{"compound": "fluorinated m-ZrO2(-111), F areal density 18.0 × 10¹⁴ cm⁻²", "system": "reaction Zr(acac)2* + F* + Hacac(g) → Zr(acac)3* + HF(g) at a top Zr atom (originally bonded to 6 F; already out on the surface, 6.4 Å from its lattice site), in a rebuilt form of the surface, 1.33 nm² cell", "method": "r2SCAN+rVV10", "remark": "not checked against measurements; crowded by its periodic images; the surface has many rebuilt forms, and lower ones may exist; the surface is metastable, as it has a lower form", "ligand uptake energy (negative = exothermic) [eV]": -0.01}
{"compound": "(-111) HfF4 surface", "system": "reaction Hf(acac)3* + F* + Hacac(g) → Hf(acac)4* + HF(g) at a top Hf atom (originally bonded to 6 F), 1.78 nm² cell", "method": "rev-vdW-DF2//r2SCAN+rVV10", "remark": "not checked against measurements; a state may be metastable; crowded by its periodic images", "ligand uptake energy (negative = exothermic) [eV]": 0.58}